Simulation summary

1. rock salt cadmium oxide, (001) slab, 21.2 Å film: r2SCAN+D4 (remark: doubtful: the gap is so narrow that the bands may be crossed or inverted) calculated smallest direct gap 1.473 eV [lab value: bulk CdO (Fm-3m): smallest direct gap 2.3 eV (approximate)]
2. RbSnCl3 in P21/m, (100) surface, 5.5 Å film: r2SCAN+D3(BJ)-ATM calculated smallest direct gap 3.941 eV